First-principles data

SOGGA run on MgPtIn [F-43m] finished: lowest optical-branch frequency at the BZ center (negative for an imaginary mode) = 145.3 cm-1